With r2SCAN with HSE06 band edges, we obtain for amorphous HfO2 with a crystalline Hf3TiN4 metal gate (remark: a learned potential made the glass; doubtful) a p-SBH of 3.30 eV.
Calculations on body-centered tetragonal In (001) deposited on tetragonal SnO2 (110) with r2SCAN+rVV10 yield a minimum distance across the interface d_min of 2.33 angstrom and an interfacial dipole energy of -1.86 eV.
With r2SCAN+rVV10, we obtain for tetragonal MnF2 (100) deposited on rhombohedral RbLuSe2 (10-11) an ideal work of separation (W_sep) of 0.62 J m⁻², a minimum distance across the interface d_min of 2.15 angstrom and an interfacial dipole energy of 1.59 eV.
With r2SCAN with HSE06 band edges, we obtain for amorphous ZrO2 with a Be3Co metal gate (remark: a learned potential made the glass; doubtful) a p-SBH of 4.177 eV.
With a dielectric-dependent hybrid with spin–orbit coupling, we obtain for Ba0.5Pb0.5SnO3/BaTiO3, (001) orientation, at the in-plane lattice constant of KTaO3 a valence band discontinuity ΔE_v (positive if higher in Ba0.5Pb0.5SnO3) of 0.033 eV, a calculated band gap E_g of Ba0.5Pb0.5SnO3 of 3.159 eV and a calculated band gap E_g of BaTiO3 of 3.197 eV.
With r2SCAN+rVV10, we obtain for I4/mmm Ca4As2O(101) on P-3m1 Ag2BaS2(10-11) an ideal work of separation (W_sep) of 1.29 J m⁻², a minimum distance across the interface d_min of 2.66 angstrom and an interfacial dipole energy of -0.30 eV.
Calculations on Co2Si/Si (111), with Ge segregation with r²SCAN yield an interfacial energy σ of 0.07 J m⁻².
With r2SCAN with HSE06 band edges, we obtain for amorphous Al2O3 with a crystalline Nb3TiC4 metal gate, with 4.5 interfacial O atoms per nm² (remark: a learned potential made the glass; doubtful) a p-SBH of 4.248 eV.